According to harmonic transition-state theory on optB88-vdW//rev-vdW-DF2, the elementary step *SiCl<sub>2</sub>I<sub>2</sub> → *SiClI<sub>2</sub> + *Cl on the Ni/Si-terminated (010) facet of NiSi in the cell setting with b < a < c (remark: the same calculation in rev-vdW-DF2 missed its lab check on barriers; the path may rise further; only an estimate, as no saddle converged) has a log10 of the forward rate constant in s⁻¹ at 200 °C of 10.6, a log10 of the forward rate constant in s⁻¹ at 300 °C of 10.8, a log10 of the forward rate constant in s⁻¹ at 400 °C of 11.0, a log₁₀(k_−1/s⁻¹), reverse step, per site with θ = 1 for each reacting adsorbate, T = 300 °C of -0.8 and a log10 of the reaction probability per incident gas molecule at 300 °C of 0.0.
At the r²SCAN-D4//ωB97X-D3(BJ) level, the gas-phase ligand exchange NbH3Cp2 + AlCl3 → NbH2Cp2Cl + AlHCl2 (remark: not checked against measurements; the saddle lies below the separated products) shows a H(TS) − H(separated reactants) at 298 K on the singlet (S = 0) surface of -3.6 kJ/mol.